Simulation summary

Q: What does GGA-PBEsol give for a Co_Zn center in Sc3ZnN2 in P63/mmc (1-in-8 replacement)?
A: The lattice constant a is 3.160 Å, the lattice constant c is 19.20 Å, the mean distance from the doped site to its 12 nearest neighbours is 3.018 Å and the change in volume per atom is -1.098 %.